Within GGA-PBEsol, the band of the symmetric N-H stretch of NH2 bonded to Si (the lower in wavenumber of 2 such; one mode per cell) at the reacting site after the step N-H* + MoO2Cl2 → N-MoO2Cl* + HCl on Si(100)-(2×1), with one NH2 and one H on each dimer, and every NH2 on the same side of the row (1.2 nm² cell) (remark: the product may have lower forms) is found to have a harmonic vibrational frequency of 3375 cm^-1.
The band of the C-H stretch of CH3 bonded to N (2 modes per cell) at the reacting site before the step O-H* + O-SiMe2(NMe2)* → (O)2SiMe2* + HNMe2 (earlier: SiMe2(NMe2)2 binds at O-H and loses NMe2 as HNMe2) on OH-terminated amorphous SiO<sub>2</sub> (4.1 OH nm⁻²) (in-plane cell area of 1.5 nm²) was studied in r2SCAN+rVV10 (remark: such values missed their lab check in r2SCAN+rVV10; one small patch, and a learned potential made the glass), where its intensity-weighted mean harmonic frequency equals 3047 cm^-1, its anharmonicity-corrected wavenumber (Morse model) equals 2920 cm^-1 and its ω<sub>harm</sub> (D in place of H) equals 2253 cm^-1.